DFT results

RPBE run on SrCaRuO4 in I4mm finished: D(E) averaged from about 0.2 eV below to about 0.2 eV above EF = 0.481 states/eV per atom, spin polarization near EF = 7.07 %
PW91 run on FeMnSr2O6 in No. 123, (100) biaxial strain, ε = -0.8% finished: D(E) averaged from about 0.2 eV below to about 0.2 eV above EF = 0.216 states/eV per atom, spin polarization near EF = 47.31 %, maximum local spin moment = 3.062 μB, ΔE vs. the undeformed cell = 1.645 meV atom⁻¹, average in-plane stress (tensile positive) = -2.800 GPa
GGA-PBEsol run on Ag2Nb2O3Se3 in R3 finished: D(E) averaged from about 0.2 eV below to about 0.2 eV above EF = 0.531 states/eV per atom
DFT-LDA run on Zn3AuNi3Pt in No. 115, biaxially strained by +1.6% in the (100) plane, cell otherwise fixed (remark: doubtful: the average over energy may be far from the value at the Fermi level itself, and can even change the other way) finished: D(E) averaged from about 0.2 eV below to about 0.2 eV above EF = 0.691 states/eV per atom
GGA-PBE run on Co3RuGeSi3 in No. 146 finished: D(E) averaged from about 0.2 eV below to about 0.2 eV above EF = 0.565 states/eV per atom, spin polarization near EF = -53.47 %, maximum local spin moment = 0.310 μB
PW91 run on InBi in P63mc (remark: doubtful) finished: D(E) averaged from about 0.2 eV below to about 0.2 eV above EF = 0.059 states/eV per atom
GGA-PBE run on Re2YSiC in No. 63, (001) biaxial strain, ε = -2% finished: D(E) averaged from about 0.2 eV below to about 0.2 eV above EF = 0.470 states/eV per atom, average in-plane stress (tensile positive) = -7.381 GPa
DFT-LDA run on Ga2PdSi2 in No. 164 finished: D(E) averaged from about 0.2 eV below to about 0.2 eV above EF = 0.265 states/eV per atom